We ran r2SCAN on hydrogen interstitial (H_i) in a-In-Si-Zn-O with In:Si:Zn = 3:1:2 (in charge state +1, bonded as H–O(In)3 with O–In distances 2.12, 2.15, 2.38 Å, next O 1.81 Å from H) (remark: a learned potential made the glass; this method's wavenumbers just missed their lab check) and found that its ω(O-H), harmonic stretch is 3304 1/cm, its R_O-H is 0.987 Å and its net Bader charge of H is 0.62 e.
We ran r2SCAN on interstitial H in amorphous In-Hf-O with an In/Hf atomic ratio of 5/1 (in charge state -1, bonded as H–O(In)3 with O–In distances 2.16, 2.36, 2.43 Å, next O 1.83 Å from H) (remark: a learned potential made the glass; this method's wavenumbers just missed their lab check) and found that its ω(O-H), harmonic stretch is 3185 1/cm, its R_O-H is 0.991 Å and its net Bader charge of H is 0.58 e.